We ran transition-state theory on r2SCAN+rVV10 on the reaction C2H4(g) → C2H4* (addition to dangling bonds; one C atom bonds to each site) at the two atoms of the upper terrace's last dimer (bare Si and bare Si) on otherwise H-terminated Si(001)-(2×1) with rebonded SB steps (4.73 nm² cell) (remark: this method missed its lab check on barriers) and found that its log10(rate/s⁻¹) per free site from the gas at 1 Torr, 400 °C is 4.8, its log10(rate/s⁻¹) per free site from the gas at 1 Torr, 600 °C is 4.1, its log10(rate/s⁻¹) per free site from the gas at 1 Torr, 800 °C is 3.8 and its log10(rate/s⁻¹) per free site from the gas at 1 Torr, 1000 °C is 3.5.
We ran transition-state theory on r2SCAN+rVV10 on the ligand transfer F* + Al(CH3)3 → CH3* + AlF(CH3)2, which hands CH3 to a top Hf atom (originally bonded to 5 F and 3 O; already with 1 CH3 in place of as many F) on m-HfO2(-111) fluorinated to 18.3 F per nm² (1.31 nm² cell) (remark: this method missed its lab check on barriers; a higher saddle may lie on the way; a surface atom is also pulled from its site; the products lie above the transition state; the starting surface has a lower form; the surface is metastable, as it has a lower form) and found that its log10(rate/s⁻¹) per free site, from the gas at 1 Torr and 150 °C is -2.3, its log10(rate/s⁻¹) per free site, from the gas at 1 Torr and 250 °C is -2.1, its log10(rate/s⁻¹) per free site, from the gas at 1 Torr and 350 °C is -1.9, its log10 of the rate constant (s⁻¹) from the adsorbed state at 150 °C is 1.1, its log10 of the rate constant (s⁻¹) from the adsorbed state at 250 °C is 3.0 and its log10 of the rate constant (s⁻¹) from the adsorbed state at 350 °C is 4.3.
When the reaction AsH3(g) → AsH2* + H* (dissociative adsorption) at two atoms of one trimer (bare As and bare As) on (2×2) reconstruction of clean InAs(111)B (1.92 nm² cell) is calculated with transition-state theory on r2SCAN+rVV10 (remark: this method missed its lab check on barriers), the log10(rate/s⁻¹) per free site from the gas at 1 Torr, 400 °C is -8.9, the log10(rate/s⁻¹) per free site from the gas at 1 Torr, 550 °C is -6.6, the log10(rate/s⁻¹) per free site from the gas at 1 Torr, 700 °C is -4.9, the log10 of the rate constant in s⁻¹ from the adsorbed state at 400 °C is -0.9 and the log10 of the rate constant in s⁻¹ from the adsorbed state at 550 °C is 1.6.
When the reaction O-Si(SiCl3)Cl2* + iPrOH → O-Si(SiCl3)Cl(OiPr)* + HCl (co-reactant's ligand exchange; following O-H* + Si2Cl6 → O-Si(SiCl3)Cl2* + HCl; the grafted Si is bonded to one O of the surface; SiCl3 = trichlorosilyl) on α-cristobalite SiO2(101) with 4.9 single silanols per nm² (1.63 nm² cell) is calculated with transition-state theory on r2SCAN+rVV10 (remark: this method missed its lab check on barriers; a higher saddle may lie on the way), the log10(r/s⁻¹) per free site from the gas at 1 Torr and 100 °C is 2.7, the log10(r/s⁻¹) per free site from the gas at 1 Torr and 200 °C is 1.9, the log10(r/s⁻¹) per free site from the gas at 1 Torr and 300 °C is 1.4, the log10(r/s⁻¹) per free site from the gas at 1 Torr and 400 °C is 1.1, the log10 of the rate constant (s⁻¹) for reaction from the adsorbed state at 100 °C is 4.0 and the log10 of the rate constant (s⁻¹) for reaction from the adsorbed state at 200 °C is 5.5.
When the etch step Cl2(g) → Cl (on its neighbour Ge) + Cl (on the site's own Ge), with the surface's Ge-Ge (the named bond) parted (the first reaction of Cl2 near the Ge-Ge chain bond of (*Ge)(*GeF)GeF2; once the site has reacted with 1 F2) on Ge(110), with one F on each top Ge atom (1.36 nm² cell) is calculated with transition-state theory on ωB97M-V//r2SCAN+rVV10 (remark: r2SCAN+rVV10 missed its lab check on barriers; another bond may react more easily; this method's largest rise lies between other states), the log10(rate/s⁻¹) per free site, from the gas at 1 Torr and 25 °C is -4.6, the log10(rate/s⁻¹) per free site, from the gas at 1 Torr and 250 °C is -1.7, the log10(rate/s⁻¹) per free site, from the gas at 1 Torr and 600 °C is 0.0, the log10 of the rate constant (s⁻¹) from the adsorbed state at 25 °C is 0.1, the log10 of the rate constant (s⁻¹) from the adsorbed state at 250 °C is 5.1 and the log10 of the rate constant (s⁻¹) from the adsorbed state at 600 °C is 7.8.
We ran transition-state theory on HSE06-D3(BJ)//r2SCAN+rVV10 with a CCSD(T) cluster correction on the reaction O-H* + AlMe3 → O-AlMe2* + CH4 (first ligand exchange) on β-Si3N4(0001) terminated with 6.0 OH and 6.0 NH groups per nm² (1.50 nm² cell) (remark: r2SCAN+rVV10 missed its lab check on barriers) and found that its log10(r/s⁻¹) per free site from the gas at 1 Torr and 200 °C is 4.5, its log10(r/s⁻¹) per free site from the gas at 1 Torr and 300 °C is 3.8, its log10(r/s⁻¹) per free site from the gas at 1 Torr and 400 °C is 3.2, its log10 of the rate constant (s⁻¹) for reaction from the adsorbed state at 100 °C is 3.0, its log10 of the rate constant (s⁻¹) for reaction from the adsorbed state at 200 °C is 5.0 and its log10 of the rate constant (s⁻¹) for reaction from the adsorbed state at 300 °C is 6.4.
We ran transition-state theory on HSE06-D3(BJ)//r2SCAN+rVV10 on the reaction C3H8(g) → CH(CH3)2* + H* (dissociative adsorption; CH(CH3)2 goes to the Al atom and H to the N atom) at two bonded surface atoms (bare Al and bare N) on bare AlN (11-20) surface (1.07 nm² cell) (remark: r2SCAN+rVV10 missed its lab check on barriers) and found that its log10(r/s⁻¹) per free site from the gas at 1 Torr and 1100 °C is -1.1, its log10(r/s⁻¹) per free site from the gas at 1 Torr and 1350 °C is -0.6, its log10(r/s⁻¹) per free site from the gas at 1 Torr and 1600 °C is -0.1, its log10 of the rate constant (s⁻¹) for reaction from the adsorbed state at 1100 °C is 7.0, its log10 of the rate constant (s⁻¹) for reaction from the adsorbed state at 1350 °C is 7.8 and its log10 of the rate constant (s⁻¹) for reaction from the adsorbed state at 1600 °C is 8.4.
When the reaction SiH2Cl2(g) + Cl* → H* + SiHCl3(g) (exchange with a surface group; the two bonds swap partners) at a surface Sn atom next to Ge on Cl-covered Ge(001)-2×1 (2.56 nm² cell) is calculated with transition-state theory on rev-vdW-DF2//r2SCAN+rVV10 (remark: not checked against measurements), the log10(rate/s⁻¹) per free site from the gas at 1 Torr, 300 °C is -8.1, the log10(rate/s⁻¹) per free site from the gas at 1 Torr, 400 °C is -6.7, the log10(rate/s⁻¹) per free site from the gas at 1 Torr, 500 °C is -5.7, the log10 of the rate constant in s⁻¹ from the adsorbed state at 300 °C is 1.7, the log10 of the rate constant in s⁻¹ from the adsorbed state at 400 °C is 3.2 and the log10 of the rate constant in s⁻¹ from the adsorbed state at 500 °C is 4.3.